compound  space group  system  theory  electron effective mass m* [mₑ]
TeI4  I41/amd  -2.4% biaxial strain in the (001) plane  r2SCAN+D3(BJ)  1.00